According to HSE03, a (110) film of K2NaZnF6 (thickness ≈ 9 Å) has a DOS within ~0.2 eV of EF of 0.657 states/eV per atom. According to HSE, a neutral Pt vacancy in MoPt2 (space group Cmcm) (36-atom cell) has a DOS within ~0.4 eV of EF of 0.426 states/eV per atom. According to r²SCAN, W_Ge in chalcopyrite cadmium germanium diarsenide (space group I-42d, tetragonal) (1 out of 8) has a total magnetization of the cell of 1.926 μ_B and a maximum spin magnetic moment on a single atom of 1.205 μ_B. According to PET-OMat-S (machine-learned potential), Mo_Hf (next to 6 N) in Hf2Nb2CN3 (space group P4/mmm, tetragonal) (1 out of 8) has an energy of substitution of 3.1 eV. According to HSE, neutral Vac_Pt in PtAu2 (space group I4/mmm, tetragonal) (Au-rich environment, 27 atoms per supercell) (remark: doubtful: it includes the strain energy of another functional's geometry) has a formation energy E_f of 0.9 eV. According to LAK, the (0001) surface of SrAg2S2 (space group P-3m1) (6.9 Å film) has an E_vac − E_VBM of 4.6 eV. At the r²SCAN level, neutral Vac_Ag (site 3 of 4) in Ag5Cu3 (space group P-4m2, tetragonal) (Cu-rich environment, 32 atoms per supercell) shows a formation energy E_f of 0.9 eV. According to r2SCAN+SOC, P_Te (next to 1 Cu and 2 Pd) in PdCuTe4 (space group P2/m, monoclinic) (1 out of 32) has a DOS within ~0.4 eV of EF of 0.492 states/eV per atom. At the r2SCAN+SOC level, the IrPt8 (1 0 0) surface (space group I4/mmm, tetragonal) (thickness t = 8.3 Å) shows a DOS within ~0.2 eV of EF of 1.601 states/eV per atom. According to r²SCAN, CaPd4Ga6 (space group P-6m2, hexagonal) has a formation energy per atom of -0.6 eV atom⁻¹. At the HSE12 level, the (11-20) surface of CsAuF6 (space group R-3m) (12.1 Å film) (remark: doubtful: it includes the strain energy of another functional's geometry) shows a surface energy per unit area of 0.1 J m⁻². According to r2SCAN+SOC, IrSn (space group P-3m1, trigonal) has a DOS within ~0.4 eV of EF of 0.447 states/eV per atom.